{"compound": "Ag-doped Σ3 (110) twist grain boundary of bcc Mo", "system": "solute concentration per unit boundary area: 1.19 nm⁻²", "method": "RPBE", "remark": "the same calculation in r2SCAN missed its lab check", "energy change on moving the solute from its most stable bulk Mo site to the most stable segregation site (negative if bound) [eV]": -0.29}
{"compound": "sapphire (Al2O3)", "system": "(Cl_O–Y_Al) defect complex, charge 0, spin 1/2, about C1 symmetry, nucleus: Cl with 3 Al at 2.12 to 2.24 Å and 1 Y at 2.44 Å, part of the defect, 2.44 Å from the atom with the most spin", "method": "DD-PBE0 on HSE06 geometries", "remark": "this charge is never the stable one", "quadrupolar coupling constant C_Q of chlorine-35 [MHz]": 17.9, "atomic spin population (Voronoi partitioning) [electrons]": 0.087}
{"compound": "Si", "space_group": "Fd-3m, No. 227", "system": "30° Shockley partial dislocation with an Be interstitial, Burgers vector 1/6⟨112⟩, line along ⟨110⟩, glide plane (111), core structure: glide set, with its core atoms paired along the line, one defect per 15.4 Å of line", "method": "dielectric-dependent r2SCAN hybrid on r2SCAN geometries", "remark": "the same calculation in r2SCAN missed its lab check", "defect–dislocation binding energy at midgap E_F, q = 0 at the core and q = +1 in the bulk, positive for attraction [eV]": 0.93}
{"compound": "octafluorocyclobutane adsorbed on θ-TaN(0001), with a full layer of NH in the places of the next N", "system": "molecular adsorption, coverage 1.12 nm⁻²", "method": "r2SCAN+rVV10", "remark": "an idealized termination", "adsorbate net charge from Bader analysis [e]": -0.04, "adsorption-induced work function change [eV]": -0.04}
{"compound": "α-cristobalite SiO2(101) slab bearing 4.9 single silanols (≡Si-OH) per square nanometer of surface", "system": "band of the O-H stretch of weakly hydrogen-bonded OH bonded to Si (one mode per cell) at the reacting site before the step O-SiMe3* + GaMe3 → O-GaMe2* + SiMe4 (earlier: SiMe3(NMe2) binds at O-H and loses NMe2 as HNMe2), 1.6 nm² supercell", "method": "rev-vdW-DF2", "bond length averaged over the stretching bonds [Å]": 0.976}
{"compound": "clean Pt(111)", "system": "surface Pt atom (bonded to 9 Pt, and to O of the adsorbate; level with the adsorbate-free surface's top heavy atom) beside intact adsorbed MeOH, adsorbed at an areal density of 0.94/nm²", "method": "RPBE ΔSCF on r2SCAN+rVV10 geometries", "BE(Pt 4f7/2) relative to the Fermi edge with single-line experimental calibration [eV]": 70.94, "Pt 4f7/2 chemical shift referenced to the substrate's own Pt 4f7/2 line [eV]": -0.12}
{"compound": "GaN(10-10):OH,H (one OH per top Ga, one H per top N) with 4.1 OH nm⁻² → Cl", "system": "surface unit cell of 0.99 nm²", "method": "r2SCAN+rVV10", "mean Bader charge before modification of surface Ga bonded to 1 Cl of the added atoms [e]": 1.75, "final-state mean Bader charge of surface gallium bonded to 1 added Cl [e]": 1.67, "d_bb(Ga–N), mean over intact back bonds, before modification, surface Ga bonded to 1 added Cl [Å]": 1.946, "average length of the unbroken Ga–N back bonds after surface modification, for surface Ga atoms with 1 added Cl attached [Å]": 1.943}
{"compound": "amorphous In2O3", "system": "O atom (bonded to 4 In; 3.07 Å from the defect) at interstitial H (charge -1; as a hydroxyl; nearest metals In at 2.3 Å, In at 2.6 Å, In at 2.7 Å, In at 2.9 Å and In at 3.0 Å)", "method": "r²SCAN", "remark": "not checked against measurements; a learned potential made the glass; metals trap two of the electrons, and in HSE06 such forms are almost never as stable as charge +1; includes a lasting rearrangement of the glass; without the cell's charged background, about 0.2 eV higher per unit of positive charge; with the core hole its sign may differ", "O 1s binding energy shift without final-state effects, relative to the O average in the defect-free film [eV]": -0.08, "O 1s BE shift (initial state only, same atom, defective minus pristine) [eV]": 0.07}
{"compound": "bare, unpassivated (-111) surface of the monoclinic polymorph of HfO2", "system": "surface Hf atom (bonded to 6 O, and to N of the adsorbate; 1.0 Å below the adsorbate-free surface's top heavy atom; one of 2 alike) beside intact adsorbed SiH(NMe2)3, adsorbed at an areal density of 0.76/nm²", "method": "HSE06 ΔSCF on r2SCAN+rVV10 geometries", "remark": "its lab check passed, but had no case like this; less sure for a transition metal in a compound", "Hf 4f7/2 chemical shift referenced to the substrate's own Hf 4f7/2 line [eV]": 0.06}
{"compound": "reaction SiHCl3* → SiHCl2* + Cl* on Si-terminated tetragonal MoSi2(112) precovered with 4.0 PF3 per nm²", "system": "1.24 nm² surface supercell", "method": "RPBE//rev-vdW-DF2", "remark": "an adsorbed state may be short-lived; the layer has a lower arrangement that the search missed; the search may have missed a lower arrangement of the layer; only an estimate, as no saddle converged; the reactant is unbound in this method, so this means little", "activation energy from the adsorbed reactant [eV]": 1.20}
{"compound": "a-InGaZnO (In:Ga:Zn = 2:1:1)", "system": "Zn atom (bonded to 4 O; 3.43 Å from the defect) at an O vacancy holding one H (charge -1; as H on metal; the missing O was bonded to 1 In, 1 Ga and 1 Zn; nearest metals Zn at 1.5 Å, Ga at 1.8 Å, In at 2.0 Å, Ga at 2.7 Å and Zn at 3.5 Å)", "method": "LAK on r2SCAN geometries", "remark": "such values missed their lab check; a learned potential made the glass; the structure isn't a minimum in HSE06; it may ionize in a larger cell; metals trap two of the electrons, and in HSE06 such forms are almost never as stable as charge +1", "QCC C_Q for Zn-67 [MHz]": -22.1}
{"compound": "CH2NH2 adsorbed on Al/Cu-terminated θ-CuAl2(101)", "method": "rev-vdW-DF2", "q_ads (Bader) [e]": -0.78, "ΔWF on adsorption, 1.41 nm² per adsorbate [eV]": -0.51, "highest harmonic wavenumber of the adsorbate [cm^-1]": 3341}
{"compound": "a-InGaZnO (In:Ga:Zn = 2:1:2)", "system": "O atom (bonded to 2 In, 1 Ga and 1 Zn; 3.90 Å from the defect) at an O vacancy holding two H (charge +2; as one H on metal and a hydroxyl; the missing O was bonded to 2 In and 1 Zn; nearest metals In at 1.8 Å, Zn at 2.5 Å, Zn at 2.7 Å, In at 2.8 Å and Zn at 3.2 Å)", "method": "r²SCAN", "remark": "such values missed their lab check; a learned potential made the glass; the structure isn't a minimum in HSE06; includes a lasting rearrangement of the glass", "nuclear quadrupole coupling constant C_Q of ¹⁷O [MHz]": -1.50, "EFG asymmetry parameter η": 0.16}
{"compound": "S vacancy near the interface of amorphous HfO2 on monolayer MoS2", "system": "1.5 Å into the monolayer MoS2 from interface 1, at a site bonded to 3 Mo, Fermi level at the VBM of monolayer MoS2, against orthorhombic S8", "method": "r2SCAN+rVV10", "remark": "one site in one model; a nearby site is lower; a lower state of another sort isn't counted; a broken-symmetry spin state; not checked against measurements", "E_f (q = -1) [eV]": 4.41}
{"compound": "a-InGaZnO (In:Ga:Zn = 2:3:1)", "system": "O atom (bonded to 1 In, 1 Ga and 2 Zn at 1.90 to 2.11 Å), defect-free, melt-quenched sample 4", "method": "HSE06 on r2SCAN geometries", "remark": "such values missed their lab check; a learned potential made the glass", "nuclear quadrupole coupling constant C_Q of ¹⁷O [MHz]": -2.19}
{"compound": "2H-MoS2 (space group P63/mmc) with Re replacing 4.17% of the Mo atoms (7.7×10²⁰ cm⁻³)", "system": "layered bulk, neutral dopants in a periodic supercell, undoped r2SCAN+rVV10 lattice parameters, without SOC", "method": "LAK on r2SCAN+rVV10 geometries", "remark": "the same calculation in HSE06 missed its lab check", "computed shift in band-gap energy when the undoped host is given as many electrons, balanced by a uniform positive background charge [eV]": -0.002}
{"compound": "hydrogenated amorphous silicon carbide (SiC:H) with 42% H (modelled as Si40C44H60)", "system": "reaction Si-C + H2S → Si-SH + H-C of one molecule with one Si-C bond, at one 1.86 Å bond picked as typical, with the attacked Si bonded to 1 H and 3 C, and the leaving C to 4 Si at angles of 95°, 104° and 109° to the bond", "method": "r2SCAN+rVV10", "remark": "barely checked against measurements; the glass is a bond-switching model; probably about 0.2 eV too low, to judge by coupled cluster on molecules", "relative TS energy ΔE_TS (w.r.t. the gas-phase reactant and guest-free glass) [eV]": 3.25, "ΔE‡ relative to the molecule's lowest minimum beside the bond [eV]": 2.78}
{"compound": "In on Al's site near the interface of Al2O3 on As-terminated In0.5Ga0.5As(001)", "system": "0.2 Å into the amorphous Al2O3 from interface 1, the upper As-terminated (001) face of In0.5Ga0.5As against Al2O3, at a site bonded to 1 As + 4 O", "method": "HSE06", "remark": "one site in one model", "total spin magnetic moment (q = 0) [μ_B]": 0.00, "closest-neighbor bond length of the In atom, to O, charge state 0 [Å]": 2.076, "IAO charge on the indium atom (q = 0) [e]": 0.74}
{"compound": "Ge-I", "system": "(Sb_Ge–V_Ge) defect complex, at the measured lattice, charge -2, spin 1/2, about Cs symmetry, nucleus: Ge with 4 Ge at 2.45 to 2.49 Å, 4.3 Å from the atom with the most spin, mean of 2 alike", "method": "PBEsol on HSE06 geometries", "remark": "probably depends on the cell's size", "atomic spin population (Voronoi partitioning) [electrons]": 0.028}
{"compound": "rock salt Al0.75Sc0.25N with Be on 2.08% of the cation sites and O on 2.08% of the anion sites", "system": "stress-free, one quasi-random Al35Sc12BeN47O cell", "method": "r²SCAN", "remark": "the same calculation in r2SCAN+rVV10 missed its lab check", "relative energy (wurtzite phase = 0) [meV per formula unit]": 209.2}
{"compound": "indium gallium oxide (amorphous, 1 In per 1 Ga)", "system": "In atom (bonded to 6 O at 2.07 to 2.32 Å), defect-free, melt-quenched sample 5", "method": "HSE06 on r2SCAN geometries", "remark": "such values missed their lab check, which had only other elements; a learned potential made the glass", "¹¹⁵In quadrupolar coupling constant C_Q [MHz]": -295}
{"compound": "free-standing single-layer hexagonal BN", "system": "one impact of a neutral 25 eV Ar atom, incident along the normal, on a line that passes 0.08 Å from N at the top and 1.38 Å from B at the top, slab at 0 K", "method": "r2SCAN molecular dynamics", "remark": "not checked against measurements; one trajectory, not a mean", "E_kin(reflected Ar) [eV]": 2.65, "reflected Ar energy as a percentage of its incident energy [%]": 10.6, "angle between the outgoing direction of the reflected Ar and the surface normal [°]": 7, "angle between the incoming and outgoing velocity vectors of the reflected argon [°]": 173}
{"compound": "gas-phase abstraction Co(EtCp)2 + OH → Co(cyclo[C(CH2CH2)CHCHCHCH])(EtCp) + H2O", "method": "r2SCAN-D4//ωB97X-D3(BJ)", "remark": "the same calculation in ωB97M-V missed its lab check on activation energies", "H(TS) − H(separated reactants) at 298 K on the triplet (S = 1) surface [kJ mol⁻¹]": -32.1}
{"compound": "the aqueous cleavage of the Si-Cl bond of Si(SiH3)3-Cl (a cluster model of silicon after a halogen's etch) by HO2⁻ (keeping its O-O bond)", "system": "3 further explicit waters, etchant at 1 mol/L, associative path", "method": "LC-ωPBE-D3(BJ)/SMD//B3LYP-D4", "remark": "this method missed its lab check; no saddle was found, so a constrained structure stands in for it", "G(TS1) − G(separated reactants) for Si–O formation at 25 °C [kJ mol⁻¹]": 19.3}
{"compound": "La atom inserted into amorphous CaMgSi2O6", "system": "charge state +3, averaged over cells", "method": "r²SCAN", "remark": "not checked against measurements; a learned potential made the glass; a lower path may be missing", "barrier for 10 Å migration out of its deepest site [eV]": 3.84}
{"compound": "gaseous Co(PF3)3", "system": "name: tris(trifluorophosphine)cobalt", "method": "G0W0@ωB97X-D3(BJ)//ωB97X-D3(BJ)", "remark": "not checked against measurements", "binding energy of the occupied level numbered 13 from the HOMO, degenerate sets counted once [eV]": 15.9, "binding energy of the occupied level numbered 14 from the HOMO, degenerate sets counted once [eV]": 16.4, "binding energy of the occupied level numbered 15 from the HOMO, degenerate sets counted once [eV]": 17.5, "binding energy of the occupied level numbered 16 from the HOMO, degenerate sets counted once [eV]": 18.6, "binding energy of the occupied level numbered 17 from the HOMO, degenerate sets counted once [eV]": 18.9, "binding energy of the occupied level numbered 18 from the HOMO, degenerate sets counted once [eV]": 19.5}
{"compound": "Ti-substituted Pca2₁ Hf0.5Zr0.5O2, 12.5% of cation sites", "system": "(001) film, biaxial strain ε = -2%, one Hf14Zr14Ti4O64 quasirandom cell, lowest-lying unconstrained +P to −P path found, 32 f.u.", "method": "HSE06 on r2SCAN+rVV10 geometries", "computed energy band gap (at the transition state) [eV]": 4.66}
{"compound": "amorphous In-Ga-Zn oxide (In:Ga:Zn = 1:3:6)", "system": "Zn atom (with a share of the trapped electrons; neighbours O at 1.93 and 1.98 Å; nearest metal Zn at 2.47 Å; 1.63 Å from the defect) at an O vacancy with one H 4.2 Å away (charge -1; as H on metal; the missing O was bonded to 1 Ga and 3 Zn; the metals nearest to the vacant site are Zn at 1.4 Å, Zn at 1.4 Å, Zn at 1.6 Å, Zn at 3.4 Å and Zn at 3.4 Å)", "method": "HSE06 ΔSCF on r2SCAN geometries", "remark": "not checked against measurements; a learned potential made the glass; metals trap two of the electrons, and in HSE06 such forms are almost never as stable as charge +1; without the cell's charged background, about 0.2 eV higher per unit of positive charge", "Zn 2p chemical shift in binding energy, referenced to the average of all Zn sites in the defect-free film [eV]": 0.10}
{"compound": "Si2N2O", "space_group": "Cmc2_1, No. 36", "system": "point defect Cu_Si, spin-polarized, total moment 1 μB at charge state -2 and 0 μB at charge state -3", "method": "DD-r2SCAN", "ΔQ in the one-dimensional configuration coordinate diagram (-2/-3) [amu^½ Å]": 1.82, "maximum ionic displacement between the -2 and -3 charge states [Å]": 0.21}
{"compound": "gaseous CdH2", "system": "name: cadmium dihydride", "method": "binary-encounter-Bethe (BEB) theory on G0W0 levels//ωB97X-D3(BJ)", "remark": "not checked against measurements", "total electron ionization cross section at 100 eV [Å²]": 5.45, "total electron ionization cross section at 200 eV [Å²]": 4.52, "total electron ionization cross section at 500 eV [Å²]": 2.82, "total electron ionization cross section at 1000 eV [Å²]": 1.77}
{"compound": "clean Ir(111)", "system": "Br atom (bonded to Si, and to Ir of the surface; one of 3 alike) of intact adsorbed SiBr4, adsorbed at an areal density of 0.98/nm²", "method": "r2SCAN+rVV10", "remark": "at best metastable, as a reacted form is lower", "d(Br–Si) [Å]": 2.52, "adsorbate–surface Br–Ir bond length [Å]": 2.52, "height z (z = 0 at the top heavy atom of the adsorbate-free surface) [Å]": 2.6}
{"compound": "a-InGaZnO (In:Ga:Zn = 1:3:2)", "system": "O atom (bonded to 2 Ga and 1 Zn; 3.31 Å from the defect) at an O vacancy with one H 2.1 Å away (charge -1; as H on metal; the missing O was bonded to 1 In, 1 Ga and 1 Zn; the metals nearest to the vacant site are Zn at 1.5 Å, Ga at 1.6 Å, In at 2.4 Å, Ga at 3.1 Å and Zn at 3.3 Å)", "method": "LAK on r2SCAN geometries", "remark": "such values missed their lab check; a learned potential made the glass; the structure isn't a minimum in HSE06; metals trap two of the electrons, and in HSE06 such forms are almost never as stable as charge +1", "nuclear quadrupole coupling constant C_Q of ¹⁷O [MHz]": 4.88}